We ran DD-r2SCAN on C on Si's site next to F on O's site in alpha-quartz SiO2 [P3221] (net spin 0 μB at charge +1 and 1 μB at charge 0, in a metastable form at charge +1) (remark: it has rearranged away from the named sites) and found that its generalised configuration coordinate offset ΔQ between the +1 and 0 charge states is 2.38 amu^½ Å and its maximum atomic displacement between charge states +1 and 0 is 0.26 Å. We ran DD-r2SCAN on a Cl-for-C substitution neighboring a vanadium-for-Si substitution in 4H-SiC [P63mc] (on the quasi-cubic site of C and the quasi-cubic site of Si, net spin 1 μB at charge +3 and 2 μB at charge +2) and found that its generalised configuration coordinate offset ΔQ between the +3 and +2 charge states is 1.33 amu^½ Å and its maximum atomic displacement between charge states +3 and +2 is 0.16 Å. We ran DD-r2SCAN on the (C_N–V_Al) defect complex in wurtzite AlN [P63mc] (net magnetization 0 μB (q = -2), 1 μB (q = -3), metastable geometry for q = -2) (remark: a lower electronic state was found; the pair isn't bound at some charges) and found that its generalised configuration coordinate offset ΔQ between the -2 and -3 charge states is 1.34 amu^½ Å and its maximum atomic displacement between charge states -2 and -3 is 0.14 Å. When the (Au_Si–Ga_Si) defect complex in Si-I (total spin moment of 1 μB in the +1 charge state and 2 μB in the 0 charge state) is calculated with DD-r2SCAN (remark: the spin is unsure), the generalised configuration coordinate offset ΔQ between the +1 and 0 charge states is 1.52 amu^½ Å and the maximum atomic displacement between charge states +1 and 0 is 0.08 Å. When Tc on Al's site in α-Al2O3 [R-3c] (net spin 1 μB at charge +3 and 2 μB at charge +2) is calculated with HSE06, the generalised configuration coordinate offset ΔQ between the +3 and +2 charge states is 1.11 amu^½ Å and the maximum atomic displacement between charge states +3 and +2 is 0.12 Å. We ran HSE06 on Tc_Zr in baddeleyite (ZrO2) (net magnetization 2 μB (q = -3), 1 μB (q = -4), metastable geometry for q = -4) (remark: one charge is never the lowest (negative U); the spin is unsure; one charge would lose its carrier to a band) and found that its generalised configuration coordinate offset ΔQ between the -3 and -4 charge states is 3.86 amu^½ Å and its maximum atomic displacement between charge states -3 and -4 is 0.27 Å. When the (C_O–Si_Hf) defect complex in monoclinic HfO2 [P21/c] (O sublattice position coordinated by 4 Hf atoms, mean separation 2.20 Å, total spin magnetization 0 μB (charge state +2), 1 μB (charge state +1), metastable state of the +2 defect) is calculated with r²SCAN (remark: it has rearranged away from the named sites; one charge is never the lowest (negative U)), the generalised configuration coordinate offset ΔQ between the +2 and +1 charge states is 2.76 amu^½ Å and the maximum atomic displacement between charge states +2 and +1 is 0.15 Å. We ran HSE06 on P on O's site in β-Ga2O3 [C2/m] (on the O site with 4 Ga neighbours at a mean 2.01 Å, net spin 1 μB at charge +4 and 0 μB at charge +3) (remark: it has rearranged away from the named sites; one charge is never the lowest (negative U); the same atoms are lower as another defect; an unsure charge correction) and found that its generalised configuration coordinate offset ΔQ between the +4 and +3 charge states is 7.19 amu^½ Å and its maximum atomic displacement between charge states +4 and +3 is 0.78 Å. We ran DD-r2SCAN on C on Si's site next to Hf on Si's site in beta-Si3N4 [P63/m] (net spin 0 μB at charge -2 and 1 μB at charge -3) (remark: it has rearranged away from the named sites) and found that its generalised configuration coordinate offset ΔQ between the -2 and -3 charge states is 1.25 amu^½ Å and its maximum atomic displacement between charge states -2 and -3 is 0.14 Å.